## amorphous Ga-Zn oxide (Ga:Zn = 1:2), Ga atom (bonded to 4 O; 3.98 Å from the defect) at interstitial H (charge -1; as H on metal; nearest metals Zn at 1.6 Å, Zn at 1.7 Å, Zn at 2.9 Å, Zn at 3.1 Å and Ga at 3.2 Å)
HSE06 on r²SCAN geometries results
remark: such values missed their lab check; a learned potential made the glass; usually not the lowest form at this charge
⁷¹Ga quadrupole coupling C_Q (eQV_zz/h): 27.1 MHz